First-principles data

## wurtzite ZnO (P63mc), S on O's site next to Sn on Zn's site, charge +2, atom: S with 3 Zn at 2.28 to 2.29 Å and 1 Sn at 2.41 Å, part of the defect
r2SCAN ΔSCF results
remark: such values missed their lab check, which had only other elements
ΔE_B(S 2p) relative to S_O (q = 0): 1.33 eV
initial-state contribution to the S 2p core-level shift relative to substitutional S on the O site in charge state 0: 1.43 eV
final-state contribution to the S 2p core-level shift relative to S on the O site in charge state 0: -0.10 eV

## HfCp(NMe2)3 adsorbed on α-cristobalite SiO2(101) with 4.9 Si-CH3 per nm², not dissociated, surface concentration 0.61E14 cm-2
HSE06-D3//r2SCAN+rVV10 results
remark: not checked against measurements
ΔE_ads (negative means binding): -0.71 eV

## amorphous InGaZnO4 (cooled at 3 K/ps), Ga atom (bonded to 4 O; 3.48 Å from the defect) at an O vacancy (charge +2; the missing O was bonded to 3 In; nearest metals In at 1.9 Å, In at 2.3 Å, In at 2.3 Å, Ga at 3.0 Å and Ga at 3.5 Å)
r2SCAN results
remark: such values missed their lab check; a learned potential made the glass
quadrupole interaction constant C_Q of the ⁷¹Ga nucleus: 10.3 MHz
electric field gradient asymmetry parameter: 0.69

## clean W(110) vs. a-Si3N4, σ(NH2) = 4.3 nm⁻², σ(NH) = 4.3 nm⁻², initial uptake of tetraisopropoxohafnium with no inhibitor, p_precursor = 10 Pa
transition-state theory on r2SCAN+rVV10 (no better than guessing on published processes) results
remark: this method missed its lab check on sticking probabilities; first steps on ideal surfaces, not a film's selectivity; one patch of a glass that a learned potential made; the slab has a lower form; this approach missed its lab check on selectivity; uptake on W(110) may be too high
log10 of the uptake rate ratio of W(110) to Si3N4 at 150 °C: 0.0
log10 of the uptake rate ratio of W(110) to Si3N4 at 250 °C: 0.0
log10 of the uptake rate ratio of W(110) to Si3N4 at 350 °C: 0.5

## vapor-phase elimination of atomic Cl from GeFCl2 to give GeFCl
CCSD(T)//ωB97X-D3(BJ) results
remark: not checked against measurements
D_0: 1.75 eV

## single gas-phase pair of neutral Be and Sb atoms, most stable electronic state found within the spin-unrestricted approach
scalar-relativistic r2SCAN results
N↑ − N↓ at 1.5 Å separation: 1
N↑ − N↓ at 1.6 Å separation: 1
N↑ − N↓ at 1.8 Å separation: 1
N↑ − N↓ at 2 Å separation: 1
N↑ − N↓ at 2.2 Å separation: 3

## the aqueous cleavage of the Si-H bond of SiH(SiH3)2-H (a cluster model of silicon) by OH⁻, 4 further explicit waters, etchant at 1 mol/L, associative path
ωB97M-V/SMD//B3LYP-D4 results
remark: this method missed its lab check
electronic energy ΔE of the product complex referenced to the free reactants: -87.6 kJ mol⁻¹

## c-Si, interstitial H atom adjacent to a substitutional Pd atom, total magnetic moment 1 μB for q = 0 and 0 μB for q = -1
HSE06 results
remark: the spin is unsure; such energies were too low in their lab check
vertical luminescence energy for conduction-band electron capture, initial defect charge 0: 0.14 eV
E_opt (vertical), electron photoionization to the conduction band from charge -1: 0.52 eV
vertical luminescence energy for valence-band hole capture, initial defect charge -1: 0.62 eV
vertical excitation energy from the VBM to the defect level, initial charge state 0: 1.00 eV